Computed values

- α-cristobalite SiO2(101) slab bearing 4.9 single silanols (≡Si-OH) per square nanometer of surface, band of the torsion of OH bonded to Si (mixed with the bend of OH bonded to Hf and Zr; one mode per cell) at the reacting site after the step Zr-O-H* + HfCl4 → Zr-O-HfCl3* + HCl (earlier: ZrCl4 binds at O-H and loses Cl as HCl, then H2O replaces the grafted group's Cl with OH, releasing HCl (three times)), cell covering 1.6 square nanometres: rev-vdW-DF2 (remark: not checked against measurements; the product may have lower forms; less sure, as it couples to atoms that were held) infrared band strength per cell for out-of-plane polarisation 2.5 km/mol
- monoclinic HfO2 (P21/c), P on O's site, threefold O site, charge +1, P relaxed off the site, like an interstitial beside a vacancy, no free-carrier scattering, 1e20 defects/cm³: HSE06 (partly with r²SCAN force constants) + T-matrix and Boltzmann transport (remark: the same calculation in r2SCAN missed its lab check on dopants that give free carriers; the defect's scattering is probably a little low; the host's anharmonic force constants fit less well than usual) average phonon-defect scattering rate at 1.5 THz due to force-constant changes only 7.2 ns⁻¹, average phonon-defect scattering rate at 2 THz due to force-constant changes only 28 ns⁻¹, average phonon-defect scattering rate at 3 THz due to force-constant changes only 72 ns⁻¹, average phonon-defect scattering rate at 4 THz due to force-constant changes only 86 ns⁻¹, average phonon-defect scattering rate at 6 THz due to force-constant changes only 130 ns⁻¹, average phonon-defect scattering rate at 8 THz due to force-constant changes only 130 ns⁻¹